Calculated properties

Formula, Symmetry, System, Method, Remark, Result, observed
ZnSnSb₂, #122, -, PBE0, -, calculated band gap 1.01 eV, "band gap = 0.4 eV (chalcopyrite, 298 K)"
Tl₂Au₂Se₃S, #38, -, r2SCAN, -, formation energy -0.27 eV/atom, -
GaAl₃N₂P₂, #156, "+4.5% biaxial strain in the (0001) plane, other dimensions held", MACE-MPA-0 (machine-learned potential), -, lowest optical phonon at the zone centre (negative if imaginary) 90.35 cm⁻¹, -
Al6AsPS4, C2/m, -, PBEsol, without LO-TO splitting, highest zone-center phonon 356 cm-1, -
SrSnSSe, #123, on the lattice of SrPbSSe, PBEsol, doubtful: the gap is so narrow that the bands may be crossed or inverted, calculated smallest direct gap 0.045 eV, -
Zr₄PtCu, #97, -, r2SCAN, -, resistivity at 300 K 79.7 μΩ cm, -
V₄I₃Br₅, #8, -, r2SCAN+D3(BJ), not the ground state; doubtful, electron effective mass 2.52 m_e, -
HgIn₄As₄Te, #160, -, SevenNet-l3i5+D3(BJ) (machine-learned potential), -, formation energy -0.14 eV/atom, -
CaMg2P2, P-3m1, -2.4% uniaxial strain along [0001], GLLB-SC, -, calculated band gap 2.64 eV, -
Mg₄Ga₄P₃N, #107, -, PET-OMAD-S (machine-learned potential), doubtful: the cell and its end members may not have kept one structure, energy of mixing from MgGaN and MgGaP in the P4/nmm structure 67.95 meV/atom, -
ScAl₂B₂N₅, #44, on the lattice of GaAl2B2N5, PBEsol, without LO-TO splitting, highest zone-center phonon 972 cm-1, -
Mg₂CuIn, #65, -, WC, -, density of states within about 0.2 eV of the Fermi level 0.292 states/eV per atom; mean Fermi velocity 10.06 10⁵ m/s, -